reaction MoCp(CO)2(NO)* + O* → MoCp(CO)(NO)* + CO2* on Mo(111)
functional: harmonic transition-state theory on rev-vdW-DF2
remark: this method missed its lab check on barriers; a much lower path may exist; only an estimate, as no saddle converged
log10 of the forward rate constant in s⁻¹ at 200 °C, per site at unit coverages: -15.5
log10 of the forward rate constant in s⁻¹ at 300 °C, per site at unit coverages: -10.6
log10 of the forward rate constant in s⁻¹ at 400 °C, per site at unit coverages: -7.2
log10 of the reverse reaction rate per site in s⁻¹ at unit coverages and 300 °C: -7.6

reaction Ni(CH3N(CH3)CHCH(CH3)O)(dmap)* → Ni(dmap)* + CH3N(CH3)CHCH(CH3)O* on Si-terminated NiSi2(111), dmap: 1-dimethylamino-2-propoxide
functional: harmonic transition-state theory on optB88-vdW//rev-vdW-DF2
remark: the same calculation in rev-vdW-DF2 missed its lab check on barriers; an earlier saddle may be higher
log10(k_f/s⁻¹) at 200 °C: 13.0
log10(k_f/s⁻¹) at 300 °C: 13.1
log10(k_f/s⁻¹) at 400 °C: 13.1
log10 of the reverse reaction rate per site in s⁻¹ at unit coverages and 300 °C: 1.1

CHNH(a) → CH(a) + NH(a) on the rhodium (111) surface
functional: harmonic transition-state theory on rev-vdW-DF2
remark: this method missed its lab check on barriers
log10(k_f/s⁻¹) at 200 °C: 2.8
log10(k_f/s⁻¹) at 300 °C: 4.6
log10(k_f/s⁻¹) at 400 °C: 5.8
log10 of the reverse reaction rate per site in s⁻¹ at unit coverages and 300 °C: -1.2

conversion of cyclo[CCH2CCHCHCHCHCH]* to cyclo[CCCH2CCHCHCHCH]* + H* over PtSi(011) (Si-terminated, axes chosen so that b < a < c)
functional: harmonic transition-state theory on RPBE//rev-vdW-DF2
log10(k_f/s⁻¹) at 200 °C: -1.4
log10(k_f/s⁻¹) at 300 °C: 1.1
log10(k_f/s⁻¹) at 400 °C: 2.9
log10 of the reverse reaction rate per site in s⁻¹ at unit coverages and 300 °C: 8.3

surface reaction Mo(NH2)(CO)(ads) → Mo(NH)(CO)(ads) + H(ads) on the Mo/N-terminated (001) plane of β-Mo2N
functional: harmonic transition-state theory on r²SCAN+rVV10//rev-vdW-DF2
remark: the same calculation in rev-vdW-DF2 missed its lab check on barriers
log10(k_f/s⁻¹) at 200 °C: 0.9
log10(k_f/s⁻¹) at 300 °C: 3.1
log10(k_f/s⁻¹) at 400 °C: 4.6
log10 of the reverse reaction rate per site in s⁻¹ at unit coverages and 300 °C: 1.5

CH3C(CH3)CH3_ads → CH3C(CH2)CH3_ads + H_ads on aluminum-terminated RuAl(100)
functional: harmonic transition-state theory on RPBE//rev-vdW-DF2
log10(k_f/s⁻¹) at 200 °C: -0.2
log10(k_f/s⁻¹) at 300 °C: 2.2
log10(k_f/s⁻¹) at 400 °C: 3.9
log10 of the reverse reaction rate per site in s⁻¹ at unit coverages and 300 °C: 4.8

the reaction cyclo[C(CHCH2)CHCHCHCH]* + O* → cyclo[C(CHCH)CHCHCHCH]* + OH* on Ir(111)
functional: harmonic transition-state theory on RPBE//rev-vdW-DF2
log10 of the forward rate constant in s⁻¹ at 200 °C, per site at unit coverages: -2.2
log10 of the forward rate constant in s⁻¹ at 300 °C, per site at unit coverages: 0.5
log10 of the forward rate constant in s⁻¹ at 400 °C, per site at unit coverages: 2.4
log10 of the reverse reaction rate per site in s⁻¹ at unit coverages and 300 °C: 2.8

the reaction CH3CH* → CH3* + CH* on Si-terminated ZrSi2(021) (axes c < a < b)
functional: harmonic transition-state theory on optB88-vdW//rev-vdW-DF2
remark: the same calculation in rev-vdW-DF2 missed its lab check on barriers
log10(k_f/s⁻¹) at 200 °C: -6.5
log10(k_f/s⁻¹) at 300 °C: -3.1
log10(k_f/s⁻¹) at 400 °C: -0.7
log10 of the reverse reaction rate per site in s⁻¹ at unit coverages and 300 °C: -10.5